LuRh3C [Pm-3m] / DFT (r2SCAN) / calculated Eg 0.0 eV
Cd6NiO8 [Fm-3m] / hybrid DFT (HSE06) / calculated Eg 1.7 eV